- TaZr₂SiC₄ (#156), (112̄0)-oriented surface, 6.8 Å film: DFT-r2SCAN specific surface energy 1.61 J/m^2
- PtSc₆Te₂ (#189), (101̄0)-oriented surface, 13.4 Å film: r2SCAN+SOC (remark: doubtful: it includes the strain energy of another functional's geometry) specific surface energy 0.84 J/m^2
- Sc2AgGa2 (C2/m), (010) surface, 4.2 Å film: r2SCAN+SOC (remark: doubtful: it includes the strain energy of another functional's geometry) specific surface energy 1.45 J/m^2
- NaF₃ (#166), (112̄0)-oriented surface, 5.6 Å film: DFT-r2SCAN specific surface energy 0.28 J/m^2
- BaSiSe₃ (#12), (001)-oriented surface, 5.3 Å film: r2SCAN+SOC (remark: doubtful: it includes the strain energy of another functional's geometry) specific surface energy 0.15 J/m^2
- Pd₃Ti₂ (#63), (010)-oriented surface, 7.0 Å film: DFT-PBEsol specific surface energy 1.76 J/m^2
- HgP₂ (#96), (100)-oriented surface, 7.9 Å film: DFT-r2SCAN (remark: doubtful: it includes the strain energy of another functional's geometry) specific surface energy 0.70 J/m^2
- MgK₂H₄ (#139), (001)-oriented surface, 13.4 Å film: PBEsol+D3(BJ) specific surface energy 0.34 J/m^2
- SnRuMg₂ (#194), (112̄0)-oriented surface, 9.1 Å film: r2SCAN+SOC (remark: doubtful: it includes the strain energy of another functional's geometry) specific surface energy 1.11 J/m^2
- AlZnBaSi₂ (#119), (100)-oriented surface, 6.7 Å film: MS0 (remark: doubtful: it includes the strain energy of another functional's geometry) specific surface energy 0.67 J/m^2
- Z-phase CrTaN, (110)-oriented surface, 8.5 Å film: DFT-PBEsol specific surface energy 2.41 J/m^2
- Ni₃Sc₂Si (#194), (101̄0)-oriented surface, 4.3 Å film: HSE12 (remark: doubtful: it includes the strain energy of another functional's geometry) specific surface energy 1.80 J/m^2